According to r2SCAN ΔSCF, a pair made of interstitial O and a Mo atom occupying an In lattice site (O_i–Mo_In) in bixbyite indium sesquioxide (charge +3, on the In site with 6 O at 2.13 to 2.23 Å, atom: Mo with 7 O at 1.84 to 2.10 Å, part of the defect) (remark: such values missed their lab check, which had only other elements; less sure, as charge may have moved towards the hole) has a Mo 3d BE shift referenced to the molybdenum-on-indium defect with charge +3 of 0.04 eV and a final-state screening term in ΔEB(Mo 3d) relative to Mo_In(q = +3) of -0.08 eV.

According to r2SCAN, an O atom (bonded to 1 In and 2 Ga; to 2 In and 1 Ga without the defect; 2.47 Å from the defect) at interstitial H (charge -1; as H on metal; nearest metals In at 1.8 Å, In at 2.1 Å, Ga at 2.7 Å, Ga at 2.8 Å and In at 3.2 Å) in amorphous InGaZnO_x (In/Ga/Zn molar ratio 2/3/1) (remark: such values missed their lab check; a learned potential made the glass; the structure isn't a minimum in HSE06; usually not the lowest form at this charge; includes a lasting rearrangement of the glass) has a C_Q(¹⁷O) of 4.89 MHz and an electric field gradient asymmetry parameter of 0.21.

At the r2SCAN level, a pair made of interstitial C and a Cl atom occupying a C lattice site (C_i–Cl_C) in 4H-carborundum (at the h site of C, total magnetic moment 0 μ_B for q = +1 and 1 μ_B for q = 0, metastable configuration for q = +1) (remark: it has rearranged away from the named sites; from an extrapolated curve; such barriers missed their lab check, and real ones can be far lower) shows a classical electron capture barrier at charge +1 from the configuration coordinate diagram of 0.06 eV.

At the DD-PBE0 on r2SCAN+rVV10 geometries level, Sr-deficient perovskite SrHfO3 with 1 Sr-site vacancy and 2 Sr-site Bi per 8 f.u. (Pm-symmetry configuration, lowest in energy of those found, stress σ = 0) (remark: not checked against measurements) shows a computed band-gap energy of 5.34 eV.

At the r2SCAN level, an O atom (bonded to 2 In and 2 Zn; 3.50 Å from the defect) at an O vacancy (charge 0; the missing O was bonded to 3 In and 2 Zn; nearest metals Zn at 1.6 Å, In at 1.9 Å, In at 2.4 Å, Zn at 2.4 Å and In at 2.7 Å) in amorphous In-Zn oxide (In:Zn = 1:2) (remark: such values missed their lab check; a learned potential made the glass; includes a lasting rearrangement of the glass) shows a C_Q(¹⁷O) of -1.15 MHz and an electric field gradient asymmetry parameter of 0.01.

According to rev-vdW-DF2, an ordered monolayer of the amine C8H19N (R-NH2 → RNH2*, R = octyl) on bare tetragonal SrTiO3(001), TiO2-ended (3.3 molecules per nm², 1 per cell) (remark: this kind of calculation missed its lab check; such changes were mostly too negative) has a work function change upon coating (vacuum level shift, no band bending) of -2.14 eV.

At the PBEsol level, the band of the Mo-Cl stretch of Cl bonded to Mo and Ti (mixed with the motion of the slab's own bonds; 2 modes per cell) at the reacting site after the step MoO2Cl2 → MoO2Cl* + Cl* on bare TiN(100) (1.2 nm² supercell) (remark: such values missed their lab check in r2SCAN+rVV10; the product may have lower forms; less sure, as it couples to atoms that were held) shows a mean harmonic wavenumber weighted by IR intensity of 341 cm⁻¹.

At the RPBE//r2SCAN+rVV10 level, the reaction SbH2* → SbH* + H* (decomposition of an adsorbed fragment; the group's H moves to a surface Si atom that is three or more bonds from its site, and its Sb atom bonds to a surface Si atom that is bonded to its site) at the two atoms of one dimer (Si-SbH2 and Si-H) on Si(001)-(2×1), bare except at the reaction site (surface cell area 2.36 nm²) (remark: not checked against measurements; a bare dimer is flat rather than buckled in some state) shows a reaction energy, E(products) − E(reactants) of 0.03 eV and a reaction energy for forming the product at the most favourable site found of -1.14 eV.

At the rev-vdW-DF2 level, the reaction Ti(N(CH3)2)2Cl2* → Ti(N(CH3)2)2Cl* + Cl* on Al-terminated γ-TiAl(110) precovered with 3.7 N(CH3)2 per nm² (1.37 nm² surface supercell) (remark: this method missed its lab check on clean surfaces' barriers; the program warned about an electronic state; the layer rearranges into a higher form than its reference, and a lower one may exist; it binds differently on the clean surface) shows a transition-state energy relative to that on the clean surface, both referenced to the gas phase of 2.54 eV.

According to ωB97X-D3(BJ), the product complex of the gas-phase ligand exchange W((CH3)3CN)2(N(CH3)2)2 + Si2H6 → WH((CH3)3CN)2(N(CH3)2) + CH3N(CH3)SiH2SiH3 (singlet spin state) has a r_W–N (bond cleaved in the reaction) of 2.47 Å, a Mayer bond order (MBO) of the W–N bond cleaved during the reaction of 0.26, a r_Si–H (bond cleaved in the reaction) of 3.05 Å, a Mayer bond order (MBO) of the Si–H bond cleaved during the reaction of 0.00, a W–H distance (bond formed in the reaction) of 1.75 Å and a Mayer bond order (MBO) of the W–H bond created during the reaction of 0.92.

According to r2SCAN+rVV10, the band of the O-H stretch of hydrogen-bonded OH bonded to Hf and Zn (one mode per cell) at the reacting site after the step O-H* + HfCl4 → O-HfCl3* + HCl on hydroxylated wurtzite ZnO(0001) (5.6 bridging OH/nm²) (1.1 nm² supercell) (remark: such values missed their lab check in r2SCAN+rVV10; the slab has an unscreened polarization field; the product may have lower forms) has a band position (harmonic approximation) of 1991 cm⁻¹ and a harmonic frequency with H replaced by D of 1474 cm⁻¹.

At the r2SCAN level, an O atom (bonded to 1 In and 3 Zn; 3.09 Å from the defect) at an O vacancy (charge +2; the missing O was bonded to 1 In and 3 Zn; nearest metals Zn at 2.3 Å, In at 2.3 Å, Zn at 2.6 Å, Zn at 2.7 Å and Zn at 2.7 Å) in amorphous indium-zinc oxide (1:3 In:Zn) (remark: such values missed their lab check; a learned potential made the glass) shows a C_Q(¹⁷O) of 1.94 MHz and an electric field gradient asymmetry parameter of 0.74.

At the HSE06 on r2SCAN geometries level, an O atom (bonded to 2 In and 1 Ga; 2.41 Å from the defect) at an O vacancy holding one H (charge +1; as H on metal; the missing O was bonded to 3 In and 1 Zn; nearest metals In at 2.1 Å, In at 2.2 Å, Zn at 2.2 Å, In at 2.4 Å and Ga at 2.9 Å) in amorphous InGaZnO_x (In/Ga/Zn molar ratio 3/1/1) (remark: such values missed their lab check; a learned potential made the glass) shows a C_Q(¹⁷O) of 6.57 MHz.

According to r2SCAN, an O atom (bonded to 2 Ga and 1 Zn at 1.82 to 1.92 Å) in amorphous Ga-Zn oxide (Ga:Zn = 5:1) (defect-free, quenched sample 4) (remark: such values missed their lab check; a learned potential made the glass) has a C_Q(¹⁷O) of 4.01 MHz and an electric field gradient asymmetry parameter of 0.71.

According to transition-state theory with Eckart tunneling on PBE0-D3(BJ)//ωB97X-D3(BJ), the protonolysis reaction SiHCl3(g) + CH3SH(g) → SiCl3SCH3(g) + H2(g) (remark: the same calculation in ωB97M-V missed its lab check on rates) has a log₁₀ of the rate coefficient in cm³ molecule⁻¹ s⁻¹ at 100 °C in the high-pressure limit of -36.0, a log₁₀ of the rate coefficient in cm³ molecule⁻¹ s⁻¹ at 200 °C in the high-pressure limit of -31.5, a log₁₀ of the rate coefficient in cm³ molecule⁻¹ s⁻¹ at 300 °C in the high-pressure limit of -28.6 and a log₁₀ of the rate coefficient in cm³ molecule⁻¹ s⁻¹ at 400 °C in the high-pressure limit of -26.4.

According to LDA, Hf-site-substituted SrHfO3 in the perovskite structure (4 Sn per 8 f.u.) (disorder modeled by one quasirandom supercell at zero stress) (remark: not checked against measurements) has an energy with respect to 0.5 SrHfO3 + 0.5 SrSnO3 in their perovskite phases of -38.1 meV per formula unit.

According to r2SCAN, an O atom (bonded to 3 In and 1 Ga; 2.79 Å from the defect) at an O vacancy holding one H (charge +1; as H on metal; the missing O was bonded to 2 In and 1 Ga; nearest metals In at 1.9 Å, In at 2.1 Å, Ga at 2.7 Å, Ga at 3.1 Å and Ga at 3.4 Å) in amorphous In-Ga-Zn oxide (In:Ga:Zn = 3:2:1) (remark: not checked against measurements; a learned potential made the glass; without the cell's charged background, about 0.2 eV higher per unit of positive charge; with the core hole its sign may differ) has an initial-state O 1s binding energy relative to the average for oxygen in the defect-free film of 0.26 eV and an initial-state ΔBE(O 1s) vs. the same atom without the defect of 0.13 eV.

According to rev-vdW-DF2, the reaction Ru(dmbd)(CO)3* → Ru(CH3C(CH2)C(CH2)CH2)(CO)3* + H* on Ru(10-15) precovered with 5.9 NH per nm² (1.69 nm² cell, dmbd: 2,3-dimethylbutadiene) (remark: the barrier may be far too high, as the path may not begin at the reactant's lowest pose; the layer rearranges into a higher form than its reference, and a lower one may exist; the search may have missed a lower arrangement of the layer; further bonds break past the saddle) has a length of the breaking C-H bond in the transition state of 1.46 Å, an absolute value of the transition-state imaginary frequency, frozen slab of 708 cm⁻¹, a net charge on the adsorbate at the saddle point (Bader partitioning) of -1.35 e and a ZPE difference between transition state and initial state of -0.17 eV.

At the rev-vdW-DF2//r2SCAN+rVV10 level, the ligand transfer F* + Al(C2H5)3 → C2H5* + AlF(C2H5)2, which hands C2H5 to a top Al atom (originally bonded to 6 F) on α-AlF3(01-12) at its sixfold-coordinated site (surface unit cell of 1.92 nm²) (remark: r2SCAN+rVV10 missed its lab check on barriers; a higher saddle may lie on the way; a lower path may exist) shows a barrier height measured from the adsorbed state of 1.18 eV, a TS energy relative to separated reactants of -0.42 eV and an activation energy of the reverse reaction, measured from the adsorbed products of 0.77 eV.

At the r2SCAN+rVV10 level, a substrate-free film of 7 cation planes cut parallel to (100) from a halite-type MgO crystal (Fm-3m) (p(3×3), clean surfaces, 1 Sr on Mg sites per 79 Å², dopants in the top cation layer) (remark: this method missed its lab check) shows an E_seg (vs. film center, < 0 favorable) of -2.762 eV per Sr.

At the r2SCAN with half a core hole level, an O atom (of a hydroxyl; neighbours In at 2.12 Å (which has 5 O), Zn at 2.24 Å (5 O), In at 2.28 Å (6 O); H at 1.009 Å; 1.01 Å from the defect) at interstitial H (charge +1; as a hydroxyl; nearest metals Zn at 2.5 Å, In at 2.7 Å, In at 2.7 Å, In at 2.7 Å and Zn at 2.9 Å) in amorphous In-Ga-Zn oxide (In:Ga:Zn = 2:1:3) (1 eV broadening, energy scale calibrated to ZnO's measured peak) (remark: not checked against measurements; a learned potential made the glass; includes a lasting rearrangement of the glass) shows an O K-edge XAS peak cross-section (1st of 3 peaks) of 0.79 Mb, an O K-edge absorption cross section at the 2nd of 3 peaks of 0.95 Mb and an O K-edge absorption cross section at the 3rd of 3 peaks of 1.72 Mb.

At the r2SCAN+rVV10 with HSE06 band edges level, a Pt interstitial (Pt_i) in gallium(III) antimonide (GaSb) (best-case growth conditions for incorporation, μ_Pt = -1.32 eV with the elemental standard state as zero) (remark: an unsure finite-size correction; a lower state may be missing; the defect may not keep this charge in a larger cell; not checked against measurements) shows an E_form at the VBM (q = +2) of 2.66 eV and an E_form at the VBM (q = +1) of 2.50 eV.

According to r2SCAN, an additional atom of carbon in platinum dialuminide (PtAl2) (Fm-3m) (having replaced one Pt by kick-out, that Pt pushed off its site) (remark: another form has nearly the same energy) has a displacement of the C atom from the nearest ideal Pt lattice site of 0.65 Å.

At the r2SCAN+rVV10 + harmonic transition-state theory on rescaled r2SCAN geometries and vibrations level, I diffusing interstitially in ruthenium monoaluminide (RuAl) (Pm-3m) (stable configuration: substitutional I on the Al sublattice plus the ejected Al atom) (remark: not checked against measurements; the lowest interstitial has a host atom off its site, which may take a high barrier to reach; the small cell strains the interstitial, raising its energy; the small cell strains the saddle, raising its energy; most of the impurity would be trapped at vacancies, so a measured diffusivity would be lower; reaching this path from the most stable site may cost more) shows a log₁₀[D(100 °C)/(m² s⁻¹)] of -30.1, a log₁₀[D(400 °C)/(m² s⁻¹)] of -19.9, a log₁₀[D(800 °C)/(m² s⁻¹)] of -15.2, an effective activation energy of diffusivity, −kB d(ln D)/d(1/T), at 400 °C of 1.69 eV and a common logarithm of the diffusion frequency factor D₀ in m²/s at 400 °C of -7.3.

At the r2SCAN+rVV10 level, an N atom (bonded to 2 C and Hf, and to Hf of the surface) of intact adsorbed HfCp(NMe2)3 on OH-terminated m-HfO2(001) (7.6 bridging OH nm⁻²) (coverage = 0.95/nm2) (remark: partly dissociated, with a bond stretched by over 18%; at best metastable, as a reacted form is lower) shows a shortest N-C bond distance of 1.47 Å, a N-C bond length (max) of 1.48 Å, a N-Hf bond distance of 2.25 Å, a bond length between adsorbate N and surface Hf of 2.34 Å and a height h above the top non-H atom of the adsorbate-free slab of 1.2 Å.

According to RPBE on r2SCAN geometries, substitutional La on the Ru site in amorphous Ru50Zr50 (mean across local environments, one per site) (remark: not checked against measurements; a learned potential made the glass; some hops differ from the host atom's; only 2 sites gave a value; sites were chosen for an easy hop of the host's atom) has a dopant–vacancy pair binding energy, adjacent Ru vacancy, positive if attractive of 0.53 eV.

At the r2SCAN level, In on P's site near the interface of pseudomorphic In0.5Ga0.5As on InP(001) (5.2 Å into the InP from interface 1, at a site bonded to 4 In, Fermi level at the VBM of In0.5Ga0.5As, against tetragonal In and black P) (remark: one site in one model; not checked against measurements) shows an E_f (q = +1) of 2.85 eV, an E_f (q = 0) of 2.81 eV, an E_f (q = -1) of 3.08 eV and an E_f (q = -2) of 3.77 eV.

At the HSE06 level, a pair made of a missing O atom and a C atom occupying an O lattice site (VO–CO) in beta-gallia (C2/m) (on O bonded to 4 Ga at 2.01 Å on average and O bonded to 3 Ga at 1.87 Å on average, magnetization 1 μB per cell at charge +3 and 0 μB per cell at charge +2) (remark: one charge is never the lowest (negative U); the pair isn't bound at some charges; the host also self-traps holes; such energies were too low in their lab check) shows a vertical photoionisation energy for hole release from charge state +3 of 2.43 eV.

According to PBEsol on rescaled r2SCAN geometries, a free-standing 0.83 nm thick (10-10) film of Al3Ir (P63/mmc) (7 atomic layers, both faces Al-terminated) (remark: not checked against measurements) has a formation energy per atom relative to the bulk compound at 0 K (chemical potential of excess atoms taken from aluminum metal) of 0.357 eV/atom and a 0 K surface excess energy per nominal area with a metallic Al reservoir for off-stoichiometric atoms of 1.56 J/m².

According to r2SCAN, a Ga atom (bonded to 4 O; 3.31 Å from the defect) at an O vacancy holding one H (charge -1; as H on metal; the missing O was bonded to 2 Ga and 2 Zn; nearest metals Ga at 1.8 Å, Zn at 2.2 Å, Ga at 2.4 Å, Zn at 3.3 Å and Ga at 3.6 Å) in amorphous InGaZnO_x (In/Ga/Zn molar ratio 1/3/2) (remark: such values missed their lab check; a learned potential made the glass; metals trap two of the electrons, and in HSE06 such forms are almost never as stable as charge +1) has a ⁷¹Ga quadrupole coupling C_Q (eQV_zz/h) of -19.7 MHz and an electric field gradient asymmetry parameter of 0.87.

According to r2SCAN-D4/SMD//B3LYP-D4 with 12 explicit outer waters, the aqueous equilibrium [Cr(C6H4O2)(H2O)4]⁺ ⇌ [Cr(C6H4O2)(OH)(H2O)3] + H⁺ (ligand, in any protonation state: catecholate) (remark: the same calculation in ωB97M-V/SMD missed its lab check; the method's mean absolute error on like measurements is 2.6 log units) has a pK_a at 25 °C of 4.8.

According to PBEsol on HSE06 geometries, Ga on Hf's site next to a vacancy of O in HfZrO4 (Pc) (polar orthorhombic phase, Hf and Zr in alternate (001) planes, charge +2, spin 1/2, on the O site with 2 Hf and 1 Zr at a mean 2.11 Å, about C1 symmetry, nucleus: Zr with 7 O at 2.02 to 2.32 Å, 2.32 Å from the atom with the most spin) (remark: the isotropic part lacks core polarization) has an anisotropic component (A∥ − A_iso)/2 of the ⁹¹Zr hyperfine tensor of 0.36 MHz.